Cu(110) slab with a single Sb-for-Cu substitution at 2.5 Å depth / RPBE on rescaled rev-vdW-DF2 geometries (remark: the same calculation in rev-vdW-DF2 missed its lab check on pure metals) / Sb-on-Cu defect formation energy E_f (chemical potentials: gas-phase SbH₃ − 3/2 H₂ for Sb, elemental solid for Cu) -0.33 eV / energy of segregation from the corresponding site 3.7 Å deep to this site (negative if favorable) 0.06 eV
polar orthorhombic (Pca21) ZrO2 with Gd on 12.5% of the cation sites, Ti on 6.25% of the cation sites and compensating vacancies on 3.12% of the O sites, stress-free, one quasi-random Zr26Gd4Ti2O62 cell, lowest unconstrained path found for polarization reversal in 32 formula units / HSE06 on r²SCAN+rVV10 geometries (remark: not checked against measurements; the polar phase is strongly distorted) / polarisation switching barrier 75.4 meV per formula unit
interstitial O in amorphous Ga2O3, at a site where it rests at charge 0 as a peroxide ion, with O bonded to Ga at 1.95 Å, Ga at 1.97 Å, and O bonded to Ga at 1.91 Å, Ga at 2.03 Å / hybrid DFT (HSE06) (remark: a learned potential made the glass; not checked against measurements, and a related check on crystals missed; the RPA puts such levels lower in energy; one site in one model) / (-2/0) thermodynamic transition level below the conduction band edge 1.60 eV
Zr₃Cu₄Si₂ (zirconium copper silicide) (P-62m), geometry optimized at the r²SCAN level / LAK + Boltzmann transport with a constant relaxation time (remark: the same calculation in r2SCAN missed its lab check on Hall coefficients for a constant mean free path; a component's sign depends on the scattering that is assumed) / 295 K ordinary Hall coeff. (low field, B along a, − for electrons, + for holes) -1.50 ×10⁻¹⁰ m³/C / normal Hall coefficient at 295 K in a weak magnetic field parallel to c (negative for n-type conduction) 3.17 ×10⁻¹⁰ m³/C / ordinary Hall coefficient R0 in the weak-field limit at 295 K, averaged over directions (negative for electron-like carriers) 0.060 ×10⁻¹⁰ m³/C
Cl in place of one Ti atom 4.2 Å below the TiN(100) surface / r²SCAN+rVV10 on rescaled rev-vdW-DF2 geometries (remark: the same calculation in rev-vdW-DF2 missed its lab check on pure metals; run without spin, though it may be magnetic) / energy to replace one titanium atom with chlorine, referred to gaseous HCl less half a molecule of H₂ and to solid titanium 8.83 eV
H-covered 4H-SiC(000-1) with bilayer steps, apart from the reacting sites, reaction SiHCl3(g) → SiCl3* + H* (dissociative adsorption; SiCl3 goes to the C atom and H to the Si atom) at an atom of a step's edge and a top atom bonded to it (bare Si and bare C), slab model with a 2.62 nm² lateral cell / transition-state theory on ωB97M-V//r²SCAN+rVV10 (remark: r2SCAN+rVV10 missed its lab check on barriers) / lg(r/s⁻¹) per free surface site, gas → TS, 1 Torr, 1100 °C 2.4 / lg(r/s⁻¹) per free surface site, gas → TS, 1 Torr, 1350 °C 2.3 / lg(r/s⁻¹) per free surface site, gas → TS, 1 Torr, 1600 °C 2.3 / log10 of the rate constant in s⁻¹ from the adsorbed state at 1100 °C 11.1 / log10 of the rate constant in s⁻¹ from the adsorbed state at 1350 °C 11.3 / log10 of the rate constant in s⁻¹ from the adsorbed state at 1600 °C 11.4
β-Si₃N₄(0001) surface with OH and NH densities of 6.0 and 6.0 nm⁻², respectively, reaction N-H* + MoOF4 → N-MoOF3* + HF, 1.50 nm² of surface per supercell / rev-vdW-DF2//r²SCAN+rVV10 (remark: not checked against measurements; the gaseous product is hardly bound there; the slab has a lower form) / E(adsorbed products) − E(separated reactants) 1.12 eV
fluorine-covered rutile TiO₂(110) slab with 5.2 atop and 5.2 bridge-site F atoms per nm², etch step *TiF2 + *O + HF(g) + HF(g) → *TiF2-F + *O-H + HF(g) (HF splitting its H-F bond over TiF2 and O, with a second HF as the proton's relay), before the step, one Ti at the site has bonded neighbors O at 1.86, 1.90, 1.90, 2.02 Å and F at 1.97, 1.97 Å, simulation cell area 1.15 nm² / rev-vdW-DF2//r²SCAN+rVV10 (remark: not checked against measurements; a better way to the gas may need less; sensitive to the slab's thickness; the surface is metastable, as it has a lower form) / E_des of the gaseous product 0.29 eV
AgNbO₃ (silver niobium oxide) (P2₁/c) / HSE06 on r²SCAN+rVV10 geometries / calculated E_gap 3.07 eV; vs experiment: AgNbO3 (phase not stated): band gap = 2.7 eV
HfF₄(100) slab with one more HfF₄ unit, reaction Hf(hfac)3* + F* → HfF(hfac)3(g) at the added Hf atom (originally bonded to 6 F), periodic surface cell, 1.52 nm² in area / r²SCAN+rVV10 (remark: not checked against measurements; a state may be metastable; crowded by its periodic images) / desorption energy of the etching product 2.51 eV
reaction Ir(acac)(CO)2* + O* → Ir(CO)2* + CH3C(O)2CHC(CH3)O* on Ir(211), acac: acetylacetonate / RPBE//rev-vdW-DF2 (remark: this method puts whole depositions too far uphill) / reaction energy at infinite separation of the adsorbed species 0.39 eV
gas-phase ion-pair process e⁻ + SiCl₂(SH) → SiCl₂⁺ + SH⁻ + e⁻ / r²SCAN-D4//ωB97X-D3(BJ) (remark: not checked against measurements) / thermochemical reaction threshold ΔE(0 K) 9.39 eV
amorphous-phase InGaZnO₄, O atom (bonded to 2 In and 2 Zn; 3.17 Å from the defect) at an O vacancy holding one H (charge +1; as H on metal; the missing O was bonded to 1 In and 2 Zn; nearest metals Zn at 2.0 Å, In at 2.1 Å, Zn at 2.3 Å, Ga at 2.8 Å and Ga at 3.0 Å) / LAK on r²SCAN geometries (remark: such values missed their lab check; a learned potential made the glass) / C_Q (e²qQ/h) of ¹⁷O 3.07 MHz
process SnHF₂(g) + e⁻ → SnHF(g) + F⁺(g) + 2e⁻ / CCSD(T)//ωB97X-D3(BJ) (remark: not checked against measurements) / thermochemical reaction threshold ΔE(0 K) 20.81 eV
the product complex of the gas-phase protolysis Rh(acac)(cod) + N2H4 → Rh(NH2NH)(cod) + Hacac, singlet; Hacac: acetylacetone (enol), acac: acetylacetonate, cod: 1,5-cyclooctadiene / ωB97M-V//ωB97X-D3(BJ) (remark: not checked against measurements) / enthalpy at 298 K with respect to the infinitely separated reactants 65.3 kJ mol⁻¹
non-crystalline In–Ga–Zn oxide with [In]:[Ga]:[Zn] = 3:1:2, O atom (bonded to 1 In and 2 Zn; 3.24 Å from the defect) at interstitial H (charge -1; as H on metal; nearest metals Zn at 1.8 Å, In at 1.9 Å, In at 2.8 Å, Zn at 3.1 Å and Ga at 3.3 Å) / LAK on r²SCAN geometries (remark: such values missed their lab check; a learned potential made the glass; usually not the lowest form at this charge) / C_Q (e²qQ/h) of ¹⁷O 3.80 MHz